Simulation summary

HSE06 run on CsRbLi2O2 (Immm, orthorhombic) finished: calculated minimum vertical gap between the valence and conduction bands = 2.51 eV
r2SCAN+rVV10 run on SrTe3 (P-421m) finished: cell volume per atom = 32.7 A^3/atom